Compound & Method & Al–F internuclear separation for the new bond in the second-listed product [Å] & Mayer bond order of the new Al-F bond in the second product & Partial atomic charge of aluminum in the second product (Hirshfeld method) [e] \\
\hline
gas-phase ligand-exchange reaction RuHF4 + AlH3 → RuH2F3 + AlH2F & ωB97X-D3(BJ) & 1.66 & 1.08 & 0.61 \\